First-principles data

amorphous H32N31B22Si15 at 1.967 g/cm³ by r2SCAN+rVV10 (remark: a learned potential made the glass) => electronic dielectric constant 3.55, static dielectric constant 5.61
amorphous Y₀.₆₅Zr₀.₁₉Hf₀.₁Ta₀.₀₆O₁.₇ by r2SCAN+rVV10 (remark: a learned potential made the glass) => electronic dielectric constant 4.14, static dielectric constant 20.5